| Crystal | Space group | Case | Functional | Remark | Result |
|---|---|---|---|---|---|
| CuAg5 | Cmmm | - | GGA-PBEsol | - | density of electronic states g(E) within roughly 0.2 eV on either side of the Fermi level 0.284 states/eV per atom |
| Fe-Ga-Sn compound Fe3GaSn2 | #191 | - | WC | not the ground state | density of electronic states g(E) within roughly 0.2 eV on either side of the Fermi level 0.513 states/eV per atom; DOS spin polarization near E_F -45.94 %; highest spin moment of any atom 1.767 Bohr magnetons; orbital moment of the most magnetic element 0.083 Bohr magnetons |
| Pt-Pb compound Pt7Pb | #225 | biaxially strained by +2% in the (110) plane | GGA-PBEsol | doubtful: the average over energy may be far from the value at the Fermi level itself, and can even change the other way | density of electronic states g(E) within roughly 0.2 eV on either side of the Fermi level 1.149 states/eV per atom |
| Mn-Co compound MnCo7 | #225 | biaxially strained by -1% in the (110) plane | r²SCAN | - | density of electronic states g(E) within roughly 0.2 eV on either side of the Fermi level 0.578 states/eV per atom; DOS spin polarization near E_F -51.28 %; highest spin moment of any atom 3.184 Bohr magnetons |